Simulation summary

Ca1 Ir2 Pb1 Si1 in I4mm, on the lattice of CaIr2SiGe by r²SCAN → calculated band gap 0.00 eV
NaHS in I4/m, -1.2% biaxial strain in the (001) plane by PBE0 → calculated lowest direct bandgap 4.707 eV
CaClBr in P21/m by r²SCAN → volume per atom 28.4 Å³ per atom
Pd2AgZn in P4/mmm by r²SCAN (remark: without LO-TO splitting) → maximum zone-center phonon frequency (no LO-TO splitting) 213 cm⁻¹
A15 V3Au, +1.6% biaxial strain in the (110) plane by HSE (remark: without LO-TO splitting) → maximum zone-center phonon frequency (no LO-TO splitting) 271 cm⁻¹
Au1 O5 P1 Zr1 in C2/c by r²SCAN → average Au-site bond length (3 nearest neighbors) 2.291 Å
S1 Se3 Sn2 in Fmm2 by HSE → enthalpy of formation -0.17 eV atom⁻¹
Al1 Ca1 Ga1 Sr1 in F-43m by HSEsol → lowest optical-branch frequency at the BZ center (negative for an imaginary mode) 76.22 cm⁻¹